{"formula": "YSc", "sg": "P-6m2", "case": "biaxial ε_∥ = +2.4%, (0001) plane", "xc": "PET-MAD-S 1.6 (machine-learned potential)", "strain energy [meV atom⁻¹]": 9.267, "average in-plane stress (tensile positive) [GPa]": 2.068}
{"formula": "MnO", "sg": "R-3m", "case": "biaxial ε_∥ = -1.5%, (0001) plane", "xc": "PET-OMat-S (machine-learned potential)", "remark": "doubtful", "strain energy [meV atom⁻¹]": 4.162, "average in-plane stress (tensile positive) [GPa]": -3.975}
{"formula": "PbFCl-type BiOBr", "case": "uniaxial [100] strain of +1.5%", "xc": "DFT (LDA)", "strain energy [meV atom⁻¹]": 1.175, "axial stress under uniaxial loading (tensile positive) [GPa]": 1.296}
{"formula": "WMoS3Se", "sg": "P3m1", "case": "+1.6% biaxial strain in the (0001) plane", "xc": "PBE+D3(BJ)", "strain energy [meV atom⁻¹]": 7.335, "average in-plane stress (tensile positive) [GPa]": 4.153}
{"formula": "ordered Ge0.8125Si0.1875", "sg": "Cm", "case": "uniaxial [010] strain of -1%", "xc": "GFN1-xTB (tight binding)", "strain energy [meV atom⁻¹]": 0.755, "axial stress under uniaxial loading (tensile positive) [GPa]": -1.013}
{"formula": "ZrVTe8", "sg": "P422", "case": "uniaxial [110] strain of -0.5%", "xc": "PET-OMat-S (machine-learned potential)", "strain energy [meV atom⁻¹]": 0.129, "axial stress under uniaxial loading (tensile positive) [GPa]": -0.279}
{"formula": "Mn2CoNi", "sg": "Pmmm", "case": "biaxial ε_∥ = -0.5%, (001) plane", "xc": "PET-OMat-S (machine-learned potential)", "strain energy [meV atom⁻¹]": 0.769, "average in-plane stress (tensile positive) [GPa]": -2.362}
{"formula": "YScInN3", "sg": "P3m1", "case": "shear strain of +1.5% between the [11-20] and [1-100] directions", "xc": "DFT-PBE", "strain energy [meV atom⁻¹]": 1.038, "shearing stress (τ) [GPa]": 1.690}
{"formula": "GaIn2BP4", "sg": "Pm", "case": "+4.5% shear strain between [010] and [001]", "xc": "PET-OMat-S+D3(BJ) (machine-learned potential)", "strain energy [meV atom⁻¹]": 3.981, "shearing stress (τ) [GPa]": 1.408}
{"formula": "SrScB4C4", "sg": "P4/m", "case": "uniaxial [110] strain of -2%", "xc": "PET-OMat-S (machine-learned potential)", "strain energy [meV atom⁻¹]": 5.899, "axial stress under uniaxial loading (tensile positive) [GPa]": -8.881}
{"formula": "BaCu2SnSe4", "sg": "Ama2", "case": "biaxial ε_∥ = -2.4%, (100) plane", "xc": "PET-OMAD-S (machine-learned potential)", "strain energy [meV atom⁻¹]": 5.658, "average in-plane stress (tensile positive) [GPa]": -1.511}
{"formula": "ordered Sn0.5Si0.5O2", "sg": "I41md", "case": "uniaxial [001] strain of +1%", "xc": "MACE-MPA-0 (machine-learned potential)", "strain energy [meV atom⁻¹]": 1.320, "axial stress under uniaxial loading (tensile positive) [GPa]": 4.066}
{"formula": "GeSc2SeTe3", "sg": "Imm2", "case": "+0.75% uniaxial strain along [001]", "xc": "MACE-MPA-0 (machine-learned potential)", "strain energy [meV atom⁻¹]": 0.212, "axial stress under uniaxial loading (tensile positive) [GPa]": 0.345}
{"formula": "Ba2HfZrO6", "sg": "Fm-3m", "case": "-1.5% uniaxial strain along [110]", "xc": "DFT-PBE", "strain energy [meV atom⁻¹]": 2.631, "axial stress under uniaxial loading (tensile positive) [GPa]": -3.587}
{"formula": "defect chalcopyrite CdAl2Te4", "sg": "I-4", "case": "+1% uniaxial strain along [100]", "xc": "MACE-MPA-0 (machine-learned potential)", "strain energy [meV atom⁻¹]": 0.287, "axial stress under uniaxial loading (tensile positive) [GPa]": 0.269}
{"formula": "ordered W0.5Mo0.5Si2", "sg": "P2", "case": "biaxial ε_∥ = +1%, (001) plane", "xc": "PET-OMat-S (machine-learned potential)", "strain energy [meV atom⁻¹]": 3.632, "average in-plane stress (tensile positive) [GPa]": 4.278}